According to r²SCAN, the (11-20) surface plane of rhombohedral Sc2Zr3Zn2 [#160] (4.8 Å film) has a mean distance to the nearest neighbour of 2.818 Å, a distance between the film's outermost nuclei of 2.800 Å and a shortest distance between two atoms of 2.757 Å. According to r²SCAN, hexagonal Nb6CuAsP [#174] has a formation energy of -0.43 eV per atom.